First-principles data

HISS gives a neutral vacancy on the selenium sublattice (V_Se) (site 1 of 2) in ordered CdS0.25Se0.75 (C2/m) (calculated in a cell of 32 atoms) a mean density of states in a window of roughly ±0.4 eV centred on E_F of 0.102 states/eV per atom.